calcium platinum arsenide (CaPtAs) in I41md by r²SCAN → bulk elastic modulus 94 GPa
SrAsS3 in P21/c by r²SCAN+rVV10 → bulk elastic modulus 33 GPa
Sc5ZrRu6 intermetallic in Immm by r²SCAN → bulk elastic modulus 159 GPa
C9H9NO2 in P-1 by r²SCAN+rVV10 → bulk elastic modulus 13 GPa
nickel platinum oxide (NiPt3O6) in Cmmm by r²SCAN+U → bulk elastic modulus 222 GPa
SrZrZn4 intermetallic in P6/mmm by r²SCAN → bulk elastic modulus 65 GPa
AuSbS2 in C2/c by r²SCAN+rVV10 → bulk elastic modulus 18 GPa
NiRuRh6 intermetallic in P4/mmm by r²SCAN → bulk elastic modulus 274 GPa